Calculated properties

Crystal, Case, Theory, Remark, Adsorption energy before reaction (negative if bound) [eV], Reaction energy (from the separated reactants to the separated products) [eV], "Reaction energy (from the separated reactants to the adsorbed products, before desorption) [eV]", Desorption energy of the gaseous product [eV]
α-cristobalite SiO2(101) with 4.9 single silanols per nm², "reaction O-SiCl3* + H2 → O-SiHCl2* + HCl (co-reactant's ligand exchange; following O-H* + SiCl4 → O-SiCl3* + HCl; the grafted Si is bonded to one O of the surface), 1.63 nm² cell", HSE06-D3(BJ)//r2SCAN+rVV10 with a ωB97M-V cluster correction, not checked against measurements, -0.08, 0.86, 0.65, 0.21